Simulation summary

In2Ga2AlAs5 (space group I-4m2), -0.8% biaxial strain in the (001) plane by PET-OMat-S (machine-learned potential) => energy relative to the unstrained cell 0.895 meV/atom, mean in-plane stress, positive in tension -0.697 GPa
monoclinic Pb2Sn2Se2STe (space group Cm) by r2SCAN meta-GGA (remark: doubtful) => electron effective mass 0.19 electron masses